r²SCAN+rVV10//rev-vdW-DF2 predicts that the elementary step H₂O₂* + O* ⟶ OOH* + OH* on O-precovered Mo(110) at 10.7 O per nm² (A = 1.12 nm²) (remark: the same calculation in rev-vdW-DF2 missed its lab check on clean surfaces' barriers; the layer has a lower arrangement that the search missed; the layer rearranges into a higher form than its reference, and a lower one may exist; only an estimate, as no saddle converged; the clean surface's value is doubtful) has a coverage-induced shift of the transition-state energy from its clean-surface value, both relative to the gas phase of 0.59 eV.

RPBE//rev-vdW-DF2 predicts that the reaction HCOOH* → HCOO* + H* on Ru(0001) precovered with 1.3 dmbd per nm² (1.59 nm² cell, dmbd: 2,3-dimethylbutadiene) (remark: the clean surface's cell may differ in width) has a coverage-induced shift of the transition-state energy from its clean-surface value, both relative to the gas phase of -0.02 eV.

RPBE//rev-vdW-DF2 gives the reaction SiH(CH3)3* → SiH(CH3)2* + CH3* on Ir(111) precovered with 1.9 hfac per nm² (1.61 nm² cell, hfac: hexafluoroacetylacetonate) (remark: the barrier may be too high, as the path starts above the reactants' lowest state; the clean surface's value is doubtful; the clean surface's cell may differ in width; further bonds break past the saddle) a coverage-induced shift of the transition-state energy from its clean-surface value, both relative to the gas phase of 1.60 eV.

optB88-vdW//rev-vdW-DF2 gives the reaction Rh(C2H4)2(acac)* → Rh(C2H4)2* + acac* on Rh(211) precovered with 11.2 B per nm² (1.78 nm² cell, acac: acetylacetonate) (remark: the same calculation in rev-vdW-DF2 missed its lab check on clean surfaces' barriers; it binds differently on the clean surface) a coverage-induced shift of the transition-state energy from its clean-surface value, both relative to the gas phase of 0.02 eV.

optB88-vdW//rev-vdW-DF2 gives the reaction Si2H6* → SiH3SiH2* + H* on Co/Si-terminated CoSi(100) precovered with 3.2 Me-amd per nm² (1.56 nm² cell, Me-amd: N,N'-dimethylacetamidinate) (remark: the same calculation in rev-vdW-DF2 missed its lab check on clean surfaces' barriers; the layer has a lower arrangement that the search missed; the clean surface's cell may differ in width) a coverage-induced shift of the transition-state energy from its clean-surface value, both relative to the gas phase of 1.15 eV.

RPBE//rev-vdW-DF2 gives the reaction Ni(Cp)* → Ni* + (Cp)* on Ni/Si-terminated NiSi(111) precovered with 10.4 O per nm² (A = 1.16 nm²) (remark: the layer has a lower arrangement that the search missed; the saddle has no imaginary mode on a rigid slab; the surface itself rearranges; counts from the reactant's rearranged layer; the top may be too high, as its layer is in a higher form than the reactant's; the search may have missed a lower arrangement of the layer; may include a further rebuilding of the surface) a coverage-induced shift of the transition-state energy from its clean-surface value, both relative to the gas phase of 0.26 eV.

optB88-vdW//rev-vdW-DF2 gives the reaction MoO2Br2* + Si* → MoO2Br* + SiBr* on Si-terminated tetragonal MoSi2(112) precovered with 16.9 Si per nm² (1.24 nm² cell) (remark: the same calculation in rev-vdW-DF2 missed its lab check on clean surfaces' barriers; the layer has a lower arrangement that the search missed; the surface itself rearranges; the clean surface was searched harder than the layer) a coverage-induced shift of the transition-state energy from its clean-surface value, both relative to the gas phase of -0.02 eV.